r2SCAN+rVV10 gives CuMgAlTe3 (P222_1) a heat of formation of -0.60 eV per atom. r2SCAN predicts that LaAu3C3 (R-3m) has a heat of formation of -0.20 eV per atom. r2SCAN gives V3CrGa2N2 (P3m1) a heat of formation of -0.76 eV per atom. r2SCAN+rVV10 gives IrTaO5 (P2/m) a heat of formation of -1.88 eV per atom. r2SCAN+rVV10 predicts that Mg4InPSe4 (P3m1) has a heat of formation of -1.17 eV per atom. r2SCANh gives Pd2TiO6 (P2/m) a heat of formation of -1.36 eV per atom. HSE06+D3 gives Bi2CuCoO6 (P2_1/c) a heat of formation of -0.99 eV per atom. r2SCAN gives Mn16Be8AlSi23 (P4mm) a heat of formation of -0.26 eV per atom. r2SCAN+U predicts that TiWF6 (P-1) has a heat of formation of -3.09 eV per atom. r2SCAN+rVV10 gives Li3BaCuTe3 (Pmm2) a heat of formation of -1.16 eV per atom. r2SCAN gives Cr3Ni3Pd (Pbcm) a heat of formation of 0.04 eV per atom. r2SCAN predicts that Nb3N4 (C2/m) (spin-restricted) has a heat of formation of -1.17 eV per atom. r2SCAN predicts that K4Ag4BrF15 (Cm) has a heat of formation of -1.85 eV per atom. r2SCAN gives AlN3 (C2) a heat of formation of 0.55 eV per atom. r2SCAN gives Ba4Sr2Ir3Ta3O18 (P-3m1) a heat of formation of -2.67 eV per atom. r2SCAN+rVV10 predicts that RaTe3 (P4_2/ncm) has a heat of formation of -0.99 eV per atom.